Computed values

At the DFT-HSE06 level, a (110)-oriented slab of Mn2 Nb1 Ta3 (~9 Å slab cut parallel to {110} of the cubic parent structure, with Co occupying the outermost Mn sites) shows an electronic DOS in a window of about ±0.2 eV centered on the Fermi energy of 0.594 states/eV per atom.
According to BLYP, the (001) surface of Sc2InN [Cmcm] (11.2 Å film) has an electronic DOS in a window of about ±0.2 eV centered on the Fermi energy of 0.634 states/eV per atom.
According to r2SCAN+SOC, Ag1 La1 Mg1 Si2(100) surface [I-4m2] (6.4 Å slab) (remark: doubtful) has an electronic DOS in a window of about ±0.2 eV centered on the Fermi energy of 0.556 states/eV per atom.
At the DFT-HSE06 level, Cu2 Fe1 Sc8(110) surface [C2/m] (8.9 Å slab) shows an electronic DOS in a window of about ±0.2 eV centered on the Fermi energy of 0.687 states/eV per atom.
At the r2SCAN-L level, Ga1 Ni1 Pd1 Sc1(110) surface [F-43m] (4.3 Å slab) shows an electronic DOS in a window of about ±0.2 eV centered on the Fermi energy of 0.630 states/eV per atom.
According to WC, Ba1 Cu1 Zn2(11-20) surface [R-3m] (6.4 Å slab) has an electronic DOS in a window of about ±0.2 eV centered on the Fermi energy of 0.709 states/eV per atom.
According to DFT-r2SCAN, MgY4In3 [I4/mmm] has an electronic DOS in a window of about ±0.2 eV centered on the Fermi energy of 0.569 states/eV per atom.
At the DFT-HSE06 level, Pd1 Sn2 Sr1 Zn1(100) surface [P4/nmm] (9.1 Å slab) (remark: doubtful) shows an electronic DOS in a window of about ±0.2 eV centered on the Fermi energy of 0.435 states/eV per atom.
At the WC level, the (100) surface of LaNi4Zn2 [I4/mmm] (9.3 Å film) shows an electronic DOS in a window of about ±0.2 eV centered on the Fermi energy of 0.735 states/eV per atom.
According to DFT-HSE06, Ag1 Mg1 Pd1 Zr1(110) surface [F-43m] (18.6 Å slab) has an electronic DOS in a window of about ±0.2 eV centered on the Fermi energy of 0.510 states/eV per atom.
According to r2SCAN+SOC, Ga1 Pd1 Sc1(11-20) surface [P-6m2] (6.5 Å slab) has an electronic DOS in a window of about ±0.2 eV centered on the Fermi energy of 0.826 states/eV per atom.
At the r2SCAN+SOC level, La1 Sc1 Zn2 [P4/mmm] shows an electronic DOS in a window of about ±0.2 eV centered on the Fermi energy of 0.988 states/eV per atom and a mean magnitude of the group velocity on the Fermi surface of 2.780 10⁵ m/s.
According to DFT-r2SCAN, Se3 Si1 Y4(100) surface [I4/mmm] (8.6 Å slab) (remark: doubtful) has an electronic DOS in a window of about ±0.2 eV centered on the Fermi energy of 0.314 states/eV per atom.
At the SOGGA level, Nb4Ni [Fmmm] shows an electronic DOS in a window of about ±0.2 eV centered on the Fermi energy of 1.040 states/eV per atom.
According to DFT-HSE06, Al6 Cu1 Ni1 Pt2(010) surface [Cm] (4.1 Å slab) (remark: doubtful) has an electronic DOS in a window of about ±0.2 eV centered on the Fermi energy of 0.363 states/eV per atom.
According to r2SCAN+SOC, Mg1 Pd1 Rh1 Sc1 [F-43m] has an electronic DOS in a window of about ±0.2 eV centered on the Fermi energy of 0.471 states/eV per atom and a mean magnitude of the group velocity on the Fermi surface of 4.087 10⁵ m/s.
According to DFT-PBEsol, Au2 Sc1 Zn1(110) surface [Fm-3m] (9.2 Å slab) (remark: doubtful) has an electronic DOS in a window of about ±0.2 eV centered on the Fermi energy of 0.559 states/eV per atom.
At the DFT-HSE06 level, Ge2 Pt4 Sr3(110) surface [C2/m] (7.9 Å slab) shows an electronic DOS in a window of about ±0.2 eV centered on the Fermi energy of 0.380 states/eV per atom.
According to BEEF-vdW, a (001)-oriented slab of Au4 In3 Pd2 (film thickness ~8 Å, plane indexed on the ordered lattice, Sn replacing the outermost In atoms) has an electronic DOS in a window of about ±0.2 eV centered on the Fermi energy of 0.357 states/eV per atom.
According to DFT-HSE06, the (11-20) surface of Ni3GeSi [P-6m2] (11.4 Å film) has an electronic DOS in a window of about ±0.2 eV centered on the Fermi energy of 0.350 states/eV per atom.
At the DFT-HSE06 level, the (10-10) surface of In2Sn7 [P-31m] (4.9 Å film) (remark: doubtful: the cells may differ in a second way, such as a distortion that only some of them made, so their differences needn't come from the stated change) shows an electronic DOS in a window of about ±0.2 eV centered on the Fermi energy of 0.518 states/eV per atom.
At the r2SCAN+SOC level, S2 Se2 Ta1 W1 [Cm] shows an electronic DOS in a window of about ±0.2 eV centered on the Fermi energy of 0.410 states/eV per atom.
According to DFT (LDA), FePt2Ga [I4/mmm] has an electronic DOS in a window of about ±0.2 eV centered on the Fermi energy of 1.021 states/eV per atom, a mean magnitude of the group velocity on the Fermi surface of 2.506 10⁵ m/s, a DOS spin polarization near EF of -73.50 % and a largest on-site spin moment of 2.735 μ_B.
According to r2SCAN+rVV10, MnAgZn [P4/nmm] has an electronic DOS in a window of about ±0.2 eV centered on the Fermi energy of 0.533 states/eV per atom.
According to DFT-r2SCAN, a (101) film of YAuBi2 (about 8 Å thick ({112} on the underlying tetragonal axes), with P for the outermost Bi) has an electronic DOS in a window of about ±0.2 eV centered on the Fermi energy of 0.446 states/eV per atom.
According to r2SCAN+rVV10, Co1 Ge2 [C2/m] has an electronic DOS in a window of about ±0.2 eV centered on the Fermi energy of 0.451 states/eV per atom.
At the DFT-HSE06 level, Co1 Ge1 Pr1 [P4/nmm] shows an electronic DOS in a window of about ±0.2 eV centered on the Fermi energy of 0.449 states/eV per atom, a DOS spin polarization near EF of 1.74 % and a largest on-site spin moment of 1.894 μ_B.
According to DFT-HSE06, a (11-20)-oriented slab of S1 Sc2 Si1 (~7 Å slab cut parallel to {110} of the cubic parent structure, with Ga occupying the outermost Sc sites) has an electronic DOS in a window of about ±0.2 eV centered on the Fermi energy of 0.223 states/eV per atom.
At the HSE06+D3(BJ) level, Ni1 Te1 [R3m] shows an electronic DOS in a window of about ±0.2 eV centered on the Fermi energy of 0.489 states/eV per atom and a mean magnitude of the group velocity on the Fermi surface of 6.696 10⁵ m/s.
According to DFT-r2SCAN, a (101)-oriented slab of Ir1 Nb1 (t ≈ 9 Å, outermost Nb atoms replaced with Mn) has an electronic DOS in a window of about ±0.2 eV centered on the Fermi energy of 0.781 states/eV per atom, a DOS spin polarization near EF of -6.73 % and a largest on-site spin moment of 3.941 μ_B.
At the r2SCAN+D3(BJ)-ATM+SOC level, a sheet of Hf2NbSnS8 [P2/m] (1 layer) shows an electronic DOS in a window of about ±0.2 eV centered on the Fermi energy of 0.264 states/eV per atom.
According to DFT-r2SCAN, C3 Nb2 V1 W1 [R3m] has an electronic DOS in a window of about ±0.2 eV centered on the Fermi energy of 0.312 states/eV per atom.